{"compound": "Nb1 S6 Sn2", "space_group": "C2/m", "method": "HSE06+D3(BJ)", "average DOS within approximately ±0.4 eV of the Fermi level [states/eV per atom]": 0.163}
{"compound": "Ir4 Ru1 W5", "space_group": "P4/mmm", "method": "r2SCAN", "mean atomic volume [Å3/atom]": 14.9}